* orthorhombic Hf0.5Zr0.5O2(100) slab supported on non-crystalline SiO2, Si atom (bonded to 4 O at 1.56 to 1.66 Å; 3.5 Å from the defect's centre; 0.9 Å into the amorphous SiO2 from the interface) at an O vacancy with 2 Al in place of Hf and Zr beside it (charge +2; 1.2 Å into the orthorhombic Hf0.5Zr0.5O2 from the interface) in a stack: hybrid DFT (HSE06) (remark: one small model of the interface; the alloy is an ordered stand-in) ground-state intrinsic atomic orbital (IAO) charge on the silicon atom 1.78 e